With HSE06, we obtain for interstitial Zn (Zn_i) in Si-I (charge +1, spin 1/2, about Td symmetry, nucleus: Si with 4 Si at 2.35 to 2.36 Å, 9.73 Å from the atom with the most spin, mean of 12 alike) (remark: probably depends on the cell's size; the isotropic part lacks core polarization) a ²⁹Si Fermi contact term of -2.81 MHz and an anisotropic ²⁹Si hyperfine constant b (A∥ = a + 2b) of -0.28 MHz.
Calculations on interstitial Ag (Ag_i) in 2H-MoS2 with DD-RSH-CAM (remark: a lower state may be missing; a less sure level; may be too deep; less sure for a partly filled d or f shell; this method missed its lab check) yield a (0/+1) CTL above the VBM of 1.27 eV and a (0/+1) CTL below the CBM of 0.20 eV.
Calculations on the reaction O-H* + MoO2(acac)2 → O-MoO2(acac)* + Hacac (MoO2(acac)2 = bis(acetylacetonato)dioxomolybdenum) on beta-Si3N4 (0001) with 6.0 OH and 6.0 NH groups per nm² (1.50 nm² cell) with ωB97M-V//r2SCAN+rVV10 (remark: r2SCAN+rVV10 missed its lab check on barriers; the slab has a lower form) yield an activation energy from the adsorbed state of 0.65 eV and an apparent barrier (transition state vs. separated reactants) of -0.73 eV.
With LAK on r2SCAN geometries, we obtain for an In atom (bonded to 5 O; 3.00 Å from the defect) at an O vacancy (charge +2; the missing O was bonded to 2 In and 1 Ga; nearest metals In at 2.4 Å, Ga at 2.6 Å, Ga at 2.8 Å, In at 3.0 Å and Ga at 3.2 Å) in amorphous multicomponent oxide with In, Ga and Zn cations in a mole ratio of 1:2:1 (remark: such values missed their lab check, which had only other elements; a learned potential made the glass) a ¹¹⁵In quadrupole coupling C_Q (eQV_zz/h) of -294 MHz.
With r2SCAN on HSE06 geometries, we obtain for a substitutional N impurity at the O site (NO) in wurtzite ZnO (charge 0, spin 1/2, about Cs symmetry, nucleus: O with 4 Zn at 1.97 to 1.99 Å, 3.21 Å from the atom with the most spin, mean of 4 alike) (remark: its structure isn't quite that of the measured centre) a ¹⁷O CQ of 0.20 MHz and a ∫(ρ↑ − ρ↓) dV over the atom's Voronoi cell of 0.018 electrons.
Calculations on the reaction CH2OH* → CH2* + OH* on Si/Ti-terminated C54-TiSi2(131) (axes a < b < c) with r2SCAN+rVV10//rev-vdW-DF2 (remark: the same calculation in rev-vdW-DF2 missed its lab check) yield an activation energy from the adsorbed reactant of 0.49 eV.
With HSE06 on r2SCAN geometries, we obtain for a Ga atom (bonded to 4 O at 1.84 to 1.88 Å) (the lower in coupling of 2 such) in amorphous ternary oxide containing indium and gallium in a mole ratio of 1 to 5 (defect-free, quenched sample 1) (remark: such values missed their lab check; a learned potential made the glass) a gallium-71 quadrupolar coupling C_Q of 13.5 MHz.
With r2SCAN+rVV10, we obtain for the reaction Si-F + HF → Si-F + HF of one molecule with one Si-F bond in amorphous Si36F8O68 representing fluorosilicate glass (SiOF) with 7 at.% F (at one 1.58 Å bond picked for a low transition state, with the attacked Si bonded to F at 1.58, O at 1.60, O at 1.61 and O at 1.61 Å, and the leaving F to Si at 1.58 Å, the 2nd of 2 such) (remark: this method missed its lab check on reaction energies; the glass is a bond-switching model; an exchange, so it measures only a rearrangement of the glass) a reaction energy (relative to the gas-phase molecule and pristine glass, by-product in the gas phase, negative if exothermic) of 0.00 eV.
Calculations on a substitutional B impurity at the Sn site (BSn) in rutile SnO2 [#136] (charge -1, B relaxed off the site, like an interstitial beside a vacancy, no free-carrier scattering, 1e20 defects/cm³, averaged over directions) with r2SCAN + T-matrix and Boltzmann transport (remark: this method missed its lab check on dopants that give free carriers) yield a phonon thermal conductivity at 300 K with the defect's mass mismatch but unchanged force constants of 39.8 W/m-K.
Calculations on He migration by the interstitial mechanism in α-quartz SiO2 [P3221] (path: the lowest for long-range travel along one line, charge 0) with r²SCAN (remark: a loosely converged saddle; an unconfirmed saddle; it may have changed its form; not checked against measurements) yield a lowest migration barrier over all orientations with uniaxial stress along [100] giving -1% strain of 0.228 eV.
Calculations on wurtzite-type AlN with scandium substituted on 27.1% of the cation sites (stress-free, one quasi-random Al35Sc13N48 cell, uniform polarization reversal through the layered hexagonal structure) with GGA-PBEsol (remark: the same calculation in r2SCAN+rVV10 missed its lab check; real films switch at far lower fields) yield a forward intrinsic coercive field (maximum-slope estimate from the switching path) of 12.3 MV/cm and an intrinsic coercive field from the maximum slope of the switching path, backward of 12.0 MV/cm.
With CCSD(T)//PBE0-D3(BJ), we obtain for the gas-phase reaction SnH2(NHMe2) → SnH2 + HNMe2 (remark: not checked against measurements) a BDE at 298 K of 104.6 kJ/mol.